Simulation summary

gaseous TiEtCl3 (name: trichloro(ethyl)titanium) was studied in G0W0@ωB97X-D3(BJ)//ωB97X-D3(BJ) (remark: not checked against measurements), where its E_B of occupied level 1 (numbered from the HOMO, degenerate levels grouped) equals 10.4 eV, its E_B of occupied level 2 (numbered from the HOMO, degenerate levels grouped) equals 11.6 eV, its E_B of occupied level 3 (numbered from the HOMO, degenerate levels grouped) equals 12.0 eV, its E_B of occupied level 4 (numbered from the HOMO, degenerate levels grouped) equals 12.5 eV, its E_B of occupied level 5 (numbered from the HOMO, degenerate levels grouped) equals 12.6 eV and its E_B of occupied level 6 (numbered from the HOMO, degenerate levels grouped) equals 13.2 eV.
Within ωB97M-V on a saddle from the learned potential OrbMol-v2, the gas-phase protolysis NbH3Cp2 + HCl → NbH3CpCl + CpH (remark: not checked against measurements; DFT didn't confirm this saddle) is found to have a singlet TS electronic energy with respect to the isolated reactants of 170.0 kJ mol⁻¹.
Within ωB97M-V/SMD//B3LYP-D4, the intermediate in the aqueous cleavage of the Si-C bond of Si(OSiH3)(OH)2-CH3 (a cluster model of a low-k organosilicate) by two HF (3 further explicit waters, etchant at 1 mol/L, its parts already together, associative path; at this point: adduct) is found to have a Wiberg bond order between the central Si and the leaving C of 0.78, a charge of the central Si in Knizia's intrinsic atomic orbital scheme of 1.82 e, an IAO charge q(C) of the leaving atom of -0.92 e and a Wiberg bond index (WBI) for the new Si-F bond of 0.48.
Sb on Si's site next to interstitial F in zinc-blende SiGe [F-43m] (an ordered alloy, charge 0, Cs symmetry, local vibrational mode: the 2nd highest of 5 found about its light atoms, mostly of atoms other than the defect's F) was studied in RPBE at r2SCAN's lattice (remark: the defect has a further local mode, which wasn't calculated), where its harmonic vibrational frequency (64-site supercell, single k-point) equals 422 1/cm.
A Be substitutional on Al complexed with a Ge substitutional on Al in wurtzite aluminum nitride [P6_3mc] (charge +1, spin 1/2, about C1 symmetry, nucleus: Al with 4 N at 1.86 to 1.90 Å, 1.88 Å from the atom with the most spin) was studied in HSE06 (remark: the isotropic part lacks core polarization), where its smallest-magnitude principal value of the ²⁷Al hyperfine tensor equals -26.2 MHz, its principal ²⁷Al hyperfine coupling of second-largest magnitude equals -29.4 MHz and its largest-magnitude principal component of A(²⁷Al) equals -30.1 MHz.
Within HSE06 on r2SCAN+rVV10 geometries, a free-standing (100) film of 6 cation layers cut from cubic (Fm-3m) ZrO2 (with 1 H2O taken up on each face per 26 Å² cell) (remark: not checked against measurements) is found to have an energy of the parent bulk crystal relative to the bulk monoclinic (P21/c) phase of 169.9 meV per cation.
Within HSE06, Cl on O's site in amorphous In-Zn oxide (In:Zn = 1:1) (at an O site originally bonded to Zn at 1.96 Å, In at 2.09 Å, In at 2.14 Å, Zn at 2.22 Å) (remark: a learned potential made the glass; not checked against measurements; one site in one model) is found to have a Fermi level, counted upwards from the conduction band minimum, at which the ion takes two electrons and parts into a neutral O vacancy and a distant ion (charge +1) of 0.73 eV.
Within r2SCAN+rVV10 on r2SCAN geometries, one impact of a neutral 5 eV H atom on pristine MgO(100) (incident along the normal, on a line that passes 1.09 Å from O at the top and 1.11 Å from Mg at the top, slab at 0 K) (remark: not checked against measurements; one trajectory, not a mean) is found to have a post-impact energy change, relaxed slab holding the H plus departed species at rest, referenced to the pristine slab plus free projectile of 0.42 eV.
Within transition-state theory with Eckart tunneling on CCSD(T)//ωB97X-D3(BJ), the gas-phase conversion of SiF4 to SiF3OOH via protonolysis by H2O2 with release of HF (remark: the same calculation in ωB97M-V missed its lab check on rates) is found to have a common logarithm of the high-pressure limiting rate coefficient in cm³ molecule⁻¹ s⁻¹ at 100 °C of -31.5, a common logarithm of the high-pressure limiting rate coefficient in cm³ molecule⁻¹ s⁻¹ at 200 °C of -27.7, a common logarithm of the high-pressure limiting rate coefficient in cm³ molecule⁻¹ s⁻¹ at 300 °C of -25.2 and a common logarithm of the high-pressure limiting rate coefficient in cm³ molecule⁻¹ s⁻¹ at 400 °C of -23.4.
Within RPBE at r2SCAN's lattice, a P vacancy defect complexed with the H interstitial in cubic indium phosphide [F-43m] (trigonal C_3v center, charge q = +2) is found to have a H–In bond length at the defect (64-site supercell, single k-point) of 1.850 Å.
A surface Ga atom (bonded to 4 N, and to Al of the adsorbate; 1.2 Å below the adsorbate-free surface's top heavy atom) beside intact adsorbed AlCl3 on bare GaN(10-10) (coverage 1.01 per nm²) was studied in r2SCAN+rVV10 (remark: at best metastable, as a reacted form is lower), where its d_min(Ga–N) equals 1.86 Å, its maximum Ga–N bond length equals 1.95 Å and its Ga(surface)-Al(adsorbate) bond distance equals 2.53 Å.
A Zr vacancy defect in zircon-type ZrSiO4 (net magnetization 1 μB (q = +1), 0 μB (q = 0)) was studied in HISS (remark: such values missed their lab check), where its vertical emission energy for radiative capture of an electron by the defect in charge state +1 equals 3.98 eV, its vertical photoionisation energy for electron release from charge state 0 equals 7.29 eV, its vertical transition energy for radiative hole capture, initial charge state 0 equals 0.12 eV and its vertical excitation energy from the VBM to the defect level, initial charge state +1 equals 3.43 eV.
Within optB86b-vdW on r2SCAN geometries, a Ta substitutional on Ti in titanium disilicide (TiSi2) [Cmcm] (remark: not checked against measurements) is found to have a solution energy of Ta relative to bulk Ta and bulk Ti of 0.76 eV.
the gas-phase abstraction Ru(cymene)(chd) + CH3 → Ru(cyclo[C(CH(CH3)2)CHCHC(CH2)CHCH])(chd) + CH4 (chd: 1,3-cyclohexadiene, cymene: p-cymene) was studied in ωB97X-D3(BJ), where its entropy of the doublet transition state relative to the separated reactants at 298 K and 1 bar equals -148.6 J/(mol K) and its ΔZPE‡ (doublet, relative to separated reactants) equals -2.2 kJ mol⁻¹.
the gas-phase dissociation NbF5(SMe2) → NbF5 + Me2S was studied in ωB97M-V//ωB97X-D3(BJ) (remark: not checked against measurements), where its BDE(0 K) equals 0.90 eV.
Within r2SCAN on r2SCAN+rVV10 geometries, the reaction Zr-O + HBr → Zr-Br + H-O of one molecule with one Zr-O bond in amorphous Zr2Al2O7 (at one 2.19 Å bond picked as typical, with the attacked Zr bonded to 7 O, and the leaving O to 1 Al and 3 Zr at angles of 101°, 105° and 114° to the bond) (remark: not checked against measurements; a learned potential made the glass; other bonds change too; the search is unsure in glasses with a metal) is found to have an initial-state energy (molecule next to the bond) referenced to the free gas and the bare glass of 4.45 eV.
initially bare rutile GeO2(110), after replacing 8.4 O per nm² by S (1.07 nm² supercell) was studied in r2SCAN+rVV10 (remark: a rebuilt layer, which a real surface needn't reach; sensitive to the slab's thickness), where its valence-band maximum (VBM) of the upper half-slab on the absolute vacuum scale equals -6.77 eV and its lowest unoccupied state in the upper half of the slab, referenced to the vacuum level equals -5.16 eV.
Within B3LYP-D4/C-PCM, the 2nd intermediate of water, aided by H3PO4, cleaving the Si–N bond of SiF3–NHCH3 (cluster model, SiCN) in aqueous solution (3 further explicit waters, etchant at 1 mol/L, associative path; at this point: adduct) is found to have a Si–N distance to the leaving group of 1.929 Å, a Si–O bond distance (new bond) of 1.663 Å and an angle between the newly bound group and the leaving group at the reaction center of 89 degrees.
the initial complex formed between ScBr2Cl and HCl in the gas phase before protolytic cleavage to ScBrCl2 and HBr (2S+1 = 1) was studied in PW6B95-D3(BJ)//ωB97X-D3(BJ) (remark: not checked against measurements), where its H − H(separated reactants) at 298 K equals -56.3 kJ mol⁻¹.
Within harmonic transition-state theory on r2SCAN+rVV10//rev-vdW-DF2, the reaction Ir(CH2CHCH2)(CO)3* → Ir(CH2CHCH)(CO)3* + H* on Ir(111) precovered with 5.6 NH per nm² (1.61 nm² cell) (remark: the same calculation in rev-vdW-DF2 missed its lab check on clean surfaces' barriers; a bond is so stretched that an adsorbate may be little more than its pieces; a ligand is bound by another atom than usual; the layer rearranges into a higher form than its reference, and a lower one may exist; an adsorbed state may be short-lived; the layer has a lower arrangement that the search missed; the barrier may be far too high, as the path may not begin at the reactant's lowest pose; the search may have missed a lower arrangement of the layer; may be too fast, as any rise to the separated fragments isn't counted) is found to have a base-10 logarithm of the forward reaction rate constant in s⁻¹ at 200 °C of 6.7, a base-10 logarithm of the forward reaction rate constant in s⁻¹ at 300 °C of 7.9 and a base-10 logarithm of the forward reaction rate constant in s⁻¹ at 400 °C of 8.7.
Within ωB97M-V/SMD//B3LYP-D4, H3PO4-induced splitting of Si(GeH3)3-OH (SiGe model cluster) at its Si–O bond under aqueous conditions (3 additional explicit water molecules, 1 M etchant, direct pathway without adduct formation) (remark: this method missed its lab check) is found to have a largest free energy barrier at 25 °C measured from the reactants or any preceding minimum of 67.8 kJ mol⁻¹, a base-10 logarithm of the per-bond Eyring rate in s⁻¹ at 25 °C and an etchant concentration of 1 mol L⁻¹ of 0.9 and an Eyring log(k_2/M⁻¹ s⁻¹) per bond at 25 °C and infinite dilution of 0.9.
SiF3N(CH3)2(a) → N(CH3)2(a) + SiF3(a), CoSi2(110), Co/Si termination was studied in harmonic transition-state theory on r2SCAN+rVV10//rev-vdW-DF2 (remark: the same calculation in rev-vdW-DF2 missed its lab check on barriers; a lower path, on which other bonds change too, may exist), where its base-10 logarithm of the forward reaction rate constant in s⁻¹ at 200 °C equals 5.1, its base-10 logarithm of the forward reaction rate constant in s⁻¹ at 300 °C equals 6.3, its base-10 logarithm of the forward reaction rate constant in s⁻¹ at 400 °C equals 7.2, its log10 of the reverse reaction rate per site in s⁻¹ at unit coverages and 300 °C equals -1.9 and its log10 of the fraction of gas-phase collisions with the surface that lead to reaction at 300 °C equals -5.5.
Interstitial Ni in zinc-blende BP [F-43m] (neutral) was studied in HSE06 (partly with r2SCAN force constants) + T-matrix (remark: not checked against measurements), where its frequency of the lowest phonon-scattering resonance, sharp or broad, determined from scattering phase shifts equals 2.9 THz.
Within HSE06, As on a lattice site complexed with a Si interstitial in diamond cubic silicon [Fd-3m] (spin-polarized, total moment 1 μB at charge state +2 and 0 μB at charge state +1, not the lowest-energy structure but a metastable one at charge state +1) (remark: one charge is never the lowest (negative U); it has rearranged away from the named sites; the pair isn't bound at some charges; such barriers missed their lab check, and real ones can be far lower) is found to have a non-radiative electron-capture barrier by Marcus theory, starting from charge state +2 of 0.26 eV and an activation barrier for capture of a hole at charge +1, Marcus model of 0.02 eV.